First-principles data

Ca-substituted wurtzite ZnS (25% cation-site substitution), stress-free, Zn$_{36}$Ca$_{12}$S$_{48}$ SQS supercell, one configuration by r²SCAN+rVV10 (remark: not checked against measurements) → longitudinal acoustic velocity along c (open circuit) 4.99 km/s